First-principles data

the NiAl(110) slab with one Rh atom substituted at the Ni site 0.2 Å below its Al/Ni-terminated surface was studied in r2SCAN+rVV10 on rescaled rev-vdW-DF2 geometries (remark: the same calculation in rev-vdW-DF2 missed its lab check on pure metals), where its Rh_Ni defect formation energy (μ_Rh from solid Rh, μ_Ni from ferromagnetic bulk Ni) equals -0.84 eV and its solute segregation energy (zero at the corresponding site 4.2 Å deep, negative where this site is more stable) equals -0.13 eV.
Within HSE06, wurtzite Al0.83Sc0.17N with Gd on 8.33% of the cation sites (stress-free, one quasi-random Al36Sc8Gd4N48 cell) is found to have a longitudinal acoustic velocity along c (open circuit) of 8.61 km/s.
Within r2SCAN + a Boltzmann size-effect model, LuOs2Si2 [I4/mmm] ((001) top surface, current in that plane and perpendicular to [100], single crystal with fully diffuse surfaces) (remark: not checked against measurements; its bulk resistivity comes from a calculation that missed its lab check) is found to have a resistivity at 295 K for a film thickness of 5 nm of 30.5 μΩ-cm, a resistivity at 295 K for a film thickness of 10 nm of 26.1 μΩ-cm and a resistivity at 295 K for a film thickness of 20 nm of 23.7 μΩ-cm.
Within r2SCAN+rVV10, a 4-atom Pd cluster on Mo(110) (lowest form found, unreacted with the surface) (remark: this method missed its lab check; this method wrongly makes the bulk metal magnetic) is found to have an excess energy per atom relative to the bulk metal of -0.49 eV.
The reaction Cl(surface) + HF(g) → F(surface) + HCl(g) on Si0.5Ge0.5(100)-(2×1) with one Cl per dimer atom, after substituting F for 1.6 Cl per nm² (1.23 nm² cell) was studied in RPA@PBEsol//r2SCAN+rVV10 (remark: r2SCAN+rVV10 missed its lab check on metals; one random arrangement of the alloy), where its coverage-averaged reaction energy, 0 → this coverage equals -0.14 eV.
the gas-phase dissociative electron attachment e⁻ + B(iPr)Cl2 → B(iPr)Cl + Cl⁻ was studied in CCSD(T)//ωB97X-D3(BJ) (remark: not checked against measurements), where its 0 K thermochemical limit for the reaction equals 1.67 eV.
Within r2SCAN molecular dynamics, one impact of a neutral 4 eV Xe atom on bare Pt(111) slab (incident at 45° from the normal, on a line that passes 1.40 Å from Pt at the top and 1.12 Å from Pt at the top, slab at 0 K, depths below the host's highest atom, negative above it) (remark: one trajectory, not a mean) is found to have a slab kinetic energy at 1.3 fs of 0.00 eV, a slab kinetic energy at 27.2 fs of 0.00 eV, a slab kinetic energy at 53.7 fs of 0.00 eV, a slab kinetic energy at 80.2 fs of 0.00 eV, a slab kinetic energy at 107.4 fs of 0.01 eV and a slab kinetic energy at 136.8 fs of 0.11 eV.
the reaction NHNH* → 2 NH* on N-terminated ε-TaN(10-11) was studied in optB88-vdW//rev-vdW-DF2 (remark: the same calculation in rev-vdW-DF2 missed its lab check), where its intrinsic activation energy of the surface step, from the adsorbed reactant equals 0.86 eV and its ETS relative to the gas-phase reactant equals -3.70 eV.
Within HSE06 ΔSCF on r2SCAN+rVV10 geometries, a C atom (in C2H6N; bonded to 3 H and N; one of 2 alike) of the adsorbed product of the step SiMe3(NMe2) → SiMe3* + NMe2* on bare (010)-oriented β-Ga2O3 surface (coverage 0.73 per nm²) (remark: its lab check passed, but had no case like this; the surface is metastable, as it has a lower form; the product may have lower forms) is found to have an EB(C 1s) (adsorbate-free surface E_vac = 0, calibrated to one experimental line) of 291.12 eV.
Within r2SCAN on r2SCAN+rVV10 geometries, a surface Hf atom (bonded to 6 O, and to Xe of the adsorbate; 1.9 Å below the adsorbate-free surface's top heavy atom) beside reacted XeF2 (split into Xe (on Hf) and 2 × F (on Hf)) on hydroxylated (-111) face of monoclinic-phase HfO2 bearing 2.3 terminal and 2.3 bridging OH groups per square nanometer (coverage 0.76 per nm²) (remark: other products may be lower) is found to have an initial-state Bader charge of Hf (no core hole) of 2.61 e and a Bader charge on core-ionised Hf, counting the hole's positive charge of 2.75 e.
Within B3LYP-D4/C-PCM, the intermediate in the aqueous cleavage of the Si-O bond of Si(OH)3-OHf(OH)3 (a cluster model of a silicate of Hf) by water (3 further explicit waters, in pure water, associative path; at this point: adduct) is found to have a Si–O distance to the leaving group of 1.875 Å.
Within RPBE//rev-vdW-DF2, the elementary step CH3CH2CH2* + * → CH3CH2CH* + H* on Ir(111) (remark: not checked against measurements) is found to have a reaction energy for separately adsorbed reactants and products of -0.13 eV.
gaseous Mg(NMe2)2 (name: bis(dimethylamido)magnesium) was studied in ωB97X-D3(BJ), where its ZPE equals 4.433 eV.
Cleavage through a sheet of interstitial H in the (0001) plane of Ru [P63/mmc] (31.58 H per nm² or 2 per primitive cell of the plane, neutral cell, cut between atomic planes 2.13 Å apart) was studied in PBEsol on rescaled r2SCAN geometries (remark: not checked against measurements), where its change in the work of rigid separation from the pure host value, per hydrogen atom equals -0.40 eV, its critical stress σc for rigid cleavage, estimated at the r²SCAN peak-stress opening equals 33.5 GPa and its relative shift of the maximum traction from the pure-crystal value, estimated at the opening of maximum traction in r2SCAN equals -18.6 %.
A W-on-Al substitution in InAl7N8 [Cm] (an ordered alloy, on the 4b site with 4 N neighbours at a mean 1.90 Å, with chemical potentials relative to the elements of -1.09 eV for W and -3.06 eV for Al) was studied in r2SCAN with HSE06 band edges (remark: an unsure finite-size correction; not checked against measurements), where its defect formation energy of the +3 charge state for EF at the valence band edge equals -3.57 eV.
The reaction O-H* + HfCl4 → O-HfCl3* + HCl (first ligand exchange) on Si(100)-(2×1) with OH-Si-Si-H dimers, all oriented the same way along the row (1.18 nm² cell) was studied in transition-state theory on RPBE//r2SCAN+rVV10 (remark: r2SCAN+rVV10 missed its lab check on barriers), where its log10(rate/s⁻¹) per free site from the gas at 1 Torr, 300 °C equals -6.9 and its log10(rate/s⁻¹) per free site from the gas at 1 Torr, 400 °C equals -5.8.